DFT results

Task: estimate the G0W0@r2SCAN result for GaSc₃O₆ [No. 206].
Answer: calculated electronic energy gap Eg in the G0W0 approximation 5.00 eV

Task: estimate the r2SCAN+U result for GeVO₄ [No. 109].
Answer: formation energy from the elements -2.20 eV/atom

Q: What does hybrid DFT (HSE06) give for antifluorite magnesium methanide?
A: The magnetic moment per atom is 0.00 μB/atom.

Task: estimate the DFT (r2SCAN) result for Fe₈Cu₁₆SbSi₇Se₃₂ [No. 5].
Answer: calculated bandgap energy 0.13 eV

Q: What does r2SCAN+rVV10 give for AlAuCd₂Se₄ [No. 121]?
A: The formation energy from the elements is -0.63 eV/atom.

Q: What does the study of a defect (r2SCAN, along one configuration coordinate) give for the Mn_Al defect in wurtzite aluminium nitride?
A: The FWHM of the defect emission band at 300 K is 0.63 eV and the defect Huang-Rhys factor S is 9.1.

Q: What does hybrid DFT (HSE06) give for Al₃AgAs₂Se₂ [No. 5]?
A: The volume per atom is 23.7 A^3/atom.

Task: estimate the DFT (r2SCAN) result for the (01-18) surface of Hf5Tl2C3 [R-3m].
Answer: work function 3.51 eV

Task: estimate the the study of doping limits (r2SCAN+rVV10, against HSE06's band edges) result for Sr₃SiCl₂ [No. 71].
Answer: p-type doping limit relative to the valence band maximum -0.33 eV

Task: estimate the DFT (r2SCAN) result for a (0 1 0)-oriented surface of lanthanum sulfobromide [No. 61].
Answer: ionization potential 6.53 eV

Task: estimate the DFT (r2SCAN) result for a single chromium impurity atom in Sn₁₆Cu₄₇Cr [No. 8].
Answer: enthalpy of solution of the dopant 0.48 eV, enthalpy of solution of the dopant at saturation 0.48 eV, solute misfit volume ΔV 4.3 Å3 and dopant–vacancy binding energy 0.00 eV

Q: What does r2SCAN+U give for Ni₁₁Zn₂O₁₃ [No. 71]?
A: The magnetic moment per atom is 0.00 μB/atom.

Q: What does DFT (r2SCAN) give for a (1 1 1)-oriented surface of half-Heusler SnPdTi [No. 216]?
A: The specific surface energy is 1.63 J m⁻².

Task: estimate the DFT (r2SCAN) result for FeBa₂O₄ [No. 14].
Answer: formation energy from the elements -2.44 eV/atom

Task: estimate the DFT (r2SCAN) result for Al₂MgCaBa₂F₁₄ [No. 15].
Answer: magnetic moment per atom 0.00 μB/atom

Q: What does DFT (r2SCAN) give for a (1 1 0)-oriented surface of V₂In₂O₇ [No. 227]?
A: The specific surface energy is 1.00 J m⁻².

Task: estimate the r2SCAN+rVV10 result for a (1 0 0)-oriented surface of ordered HgSe₀.₇₅S₀.₂₅ [No. 31] (remark: perhaps lowered by a distortion).
Answer: specific surface energy 0.29 J m⁻²

Task: estimate the hybrid DFT (HSE06) result for Cu2HgSnTe4 [I-42m].
Answer: calculated direct band gap 0.39 eV

Task: estimate the DFT (r2SCAN) result for Ca₂K₂Si₂O₇ [No. 193].
Answer: volume per atom 15.1 A^3/atom

Task: estimate the r2SCAN+U result for iron(III) vanadate-II.
Answer: magnetic moment per atom 0.00 μB/atom

Q: What does DFT (r2SCAN) give for Ge7CF32 [I-43m]?
A: The volume per atom is 15.8 A^3/atom.

Task: estimate the DFT (r2SCAN) result for MoCu₂O₄ [No. 2].
Answer: density 5.50 g/cm^3, E_hull (compound itself excluded from the hull) 27 meV atom⁻¹ and cohesive energy 4.93 eV/atom

Task: estimate the DFT (r2SCAN) result for ZrScN₂ [No. 123].
Answer: elongation ratio of the Wulff shape 1.04, flatness of the equilibrium crystal habit 1, mean surface energy of the equilibrium morphology 1.516 J m⁻², formation energy ΔEf for a 5 nm crystallite -1.941 eV/atom and ECS sphericity 0.81

Q: What does r2SCAN+rVV10 give for Rb₁₀O₃Br₄ [No. 139]?
A: The density is 3.59 g/cm^3, the E_hull (compound itself excluded from the hull) is 19 meV atom⁻¹ and the cohesive energy is 2.87 eV/atom.